MnPt7Si2 (I4/mmm), (100) surface, 3.9 Å film by PBEsol (remark: not the ground state) -> net magnetization 0.47 Bohr magnetons per atom
IrFe₅ (Cmmm), (010) surface, 4.3 Å film by HSE06 -> net magnetization 2.78 Bohr magnetons per atom
CoIrHfSc (F4̄3m), (110) surface, 6.7 Å film by BEEF-vdW -> net magnetization 0.02 Bohr magnetons per atom
Al₂Pt₂Co₁₀WNb (Imm2) by r2SCAN -> net magnetization 0.71 Bohr magnetons per atom
FeMnS₃ (P2₁/m), (110) surface, 11.2 Å film by r2SCAN -> net magnetization 1.25 Bohr magnetons per atom
Pd₆FeMg (P4/mmm) by r2SCAN -> net magnetization 0.60 Bohr magnetons per atom
triclinic copper(II) tungstate, (110) surface, 10.3 Å film by HSE06 (remark: not the ground state; doubtful: two programs disagree under PBEsol) -> net magnetization 0.17 Bohr magnetons per atom
Ga₂Rh₂RuMn (Cm) by HSE12s -> net magnetization 0.75 Bohr magnetons per atom
K2CuVS4 (Fddd), (100) surface, 5.3 Å film by HSE06 -> net magnetization 0.12 Bohr magnetons per atom
V₂TaN (C2/m), (001) surface, 5.6 Å film by LDA -> net magnetization 0.21 Bohr magnetons per atom
Ni₄PdCo₂ (R3̄m), (112̄0) surface, 5.0 Å film by PBEsol -> net magnetization 0.97 Bohr magnetons per atom
CuPd₃Fe (Cmcm), (100) surface, 5.8 Å film by r2SCAN+rVV10 -> net magnetization 0.88 Bohr magnetons per atom
Fe2PtNi4 (Cm), (010) surface, 5.1 Å film by HSE06 -> net magnetization 1.52 Bohr magnetons per atom
Hg₅Mn₂, (100)-oriented film, about 10 Å thick, with Ag for the outermost Hg by r2SCAN -> net magnetization 1.16 Bohr magnetons per atom
Ni₂PdCo (I4̄m2), (100) surface, 3.6 Å film by PBEsol -> net magnetization 0.96 Bohr magnetons per atom
CuNi₂ (C2/c), (110) surface, 10.7 Å film by HSE06 (remark: doubtful: the cells may be in different spin or electronic states, so their differences needn't come from the stated change) -> net magnetization 0.60 Bohr magnetons per atom
C14 Fe₂Hf (P6₃/mmc), (101̄0) surface, 8.4 Å film by r2SCAN -> net magnetization 1.38 Bohr magnetons per atom
double perovskite OsCuSr₂O₆, (100) surface, 8.0 Å film by HISS -> net magnetization 0.17 Bohr magnetons per atom
Heusler MnFe2Al (Fm-3m), (110) surface, 4.0 Å film by r2SCAN+rVV10 (remark: not the ground state) -> net magnetization 1.95 Bohr magnetons per atom
Ga₃MnY₂ (P6₃/mmc), (101̄0) surface, 4.8 Å film by HSEsol -> net magnetization 0.58 Bohr magnetons per atom
Fe2Pd8Au (C2/m) by r2SCAN -> net magnetization 0.83 Bohr magnetons per atom
MnSn4Se5 (I4) by r2SCAN -> net magnetization 0.50 Bohr magnetons per atom
Co₄Mn (I4/m) by PBEsol (remark: doubtful) -> net magnetization 0.54 Bohr magnetons per atom
NiY₂F₈ (C2/m), (110) surface, 11.0 Å film by PBEsol+U -> net magnetization 0.18 Bohr magnetons per atom